DFT-r2SCAN gives Y2Zn2In (P4/mbm) (on the lattice of Y2Au2In) a density of states within about 0.2 eV of the Fermi level of 0.656 states/eV per atom.

DD-RSH-CAM predicts that C8H4N2 (No. 14) has a calculated band gap of 5.97 eV.

DFT-r2SCAN predicts that GeS2 (germanium(IV) sulfide) (No. 14) has a calculated smallest direct gap of 2.772 eV.

DFT-PBEsol predicts that Hg3Zn3S2Se4 (P3m1) has a volume of 24.5 Å³ per atom.

DFT-PBEsol gives Ba1 Pb2 Rh3 (No. 191) a density of states within about 0.2 eV of the Fermi level of 0.466 states/eV per atom, a shear modulus (Hill average) of 54.88 GPa, a Young's modulus (Hill average) of 140.6 GPa, an elastic constant C11 of 155.5 GPa, an elastic constant C12 of 50.77 GPa and an elastic constant C13 of 89.24 GPa.

PBEsol+DMFT gives In1 O6 V2 (No. 12) (+1.5% (001) biaxial strain) a largest lasting moment of a d shell in the paramagnet of 0.453 μB, a largest instantaneous moment of a d shell of 1.494 μB and a mass enhancement of the quasiparticles of 1.723.

PET-OMat-S+D3(BJ) (machine-learned potential) predicts that Bi1 Cl6 Ga1 (No. 148) (using the BiAlCl6 cell parameters) has a bulk modulus of 36 GPa.

AM05 predicts that Fe5 Pt3 (No. 12) has a net moment of 1.85 μB per atom.

DFT-HSE06 gives Al3 As1 In2 P4 (No. 160) (+0.8% (0001) biaxial strain) a volume of 23.2 Å³ per atom.

v2-sregTM predicts that Mo1 Nb2 Ti1 (No. 123) has a calculated band gap of 0.00 eV.

DFT-r2SCAN predicts that Pb1 Pt6 Ta1 (No. 38) (-0.5% (100) biaxial strain) has a volume of 16.4 Å³ per atom.

HISS predicts that Co1 Ga1 Ni2 (No. 123) has a density of states within about 0.2 eV of the Fermi level of 0.311 states/eV per atom, a spin polarisation near the Fermi level of -12.87 % and a largest spin moment on one atom of 1.933 μB.